DFT results

HSE06 with spin-orbit coupling run on Na2ScSbTe4 (P2/m) finished: offset of the lowest direct bandgap above the fundamental bandgap (HSE06 hybrid functional with spin–orbit interaction) = 0.07 eV, decrease in the HSE06 bandgap on including SOC = 0.09 eV
HSE06 with spin-orbit coupling run on HgMgTe2 (P-4m2) finished: offset of the lowest direct bandgap above the fundamental bandgap (HSE06 hybrid functional with spin–orbit interaction) = 0.00 eV, decrease in the HSE06 bandgap on including SOC = 0.28 eV
HSE06 with spin-orbit coupling run on BaNb2O4 (Pbcm) finished: offset of the lowest direct bandgap above the fundamental bandgap (HSE06 hybrid functional with spin–orbit interaction) = 0.06 eV, decrease in the HSE06 bandgap on including SOC = 0.00 eV
HSE06 with spin-orbit coupling run on MgTl2Te2 (Ibam) finished: offset of the lowest direct bandgap above the fundamental bandgap (HSE06 hybrid functional with spin–orbit interaction) = 0.04 eV, decrease in the HSE06 bandgap on including SOC = 0.29 eV
HSE06 with spin-orbit coupling run on sodium bismuth sulfide (Fd-3m) finished: offset of the lowest direct bandgap above the fundamental bandgap (HSE06 hybrid functional with spin–orbit interaction) = 0.34 eV, decrease in the HSE06 bandgap on including SOC = 0.75 eV
HSE06 with spin-orbit coupling run on beryllium telluride (P63mc) finished: offset of the lowest direct bandgap above the fundamental bandgap (HSE06 hybrid functional with spin–orbit interaction) = 0.84 eV, decrease in the HSE06 bandgap on including SOC = 0.32 eV
HSE06 with spin-orbit coupling run on PdSeS (P21/c) finished: offset of the lowest direct bandgap above the fundamental bandgap (HSE06 hybrid functional with spin–orbit interaction) = 0.74 eV, decrease in the HSE06 bandgap on including SOC = 0.00 eV
HSE06 with spin-orbit coupling run on AlNaSi2C3 (P42/mmc) finished: offset of the lowest direct bandgap above the fundamental bandgap (HSE06 hybrid functional with spin–orbit interaction) = 0.17 eV, decrease in the HSE06 bandgap on including SOC = 0.00 eV
HSE06 with spin-orbit coupling run on Al2SbAs (I-42d) finished: offset of the lowest direct bandgap above the fundamental bandgap (HSE06 hybrid functional with spin–orbit interaction) = 0.00 eV, decrease in the HSE06 bandgap on including SOC = 0.15 eV
HSE06 with spin-orbit coupling run on BC2N (R3m) finished: offset of the lowest direct bandgap above the fundamental bandgap (HSE06 hybrid functional with spin–orbit interaction) = 2.23 eV, decrease in the HSE06 bandgap on including SOC = 0.00 eV
HSE06 with spin-orbit coupling run on Nb5LiO8 (P21/c) finished: offset of the lowest direct bandgap above the fundamental bandgap (HSE06 hybrid functional with spin–orbit interaction) = 0.05 eV, decrease in the HSE06 bandgap on including SOC = 0.00 eV
HSE06 with spin-orbit coupling run on Cu2Li2SiTe3Se (Pnma) finished: offset of the lowest direct bandgap above the fundamental bandgap (HSE06 hybrid functional with spin–orbit interaction) = 0.24 eV, decrease in the HSE06 bandgap on including SOC = 0.17 eV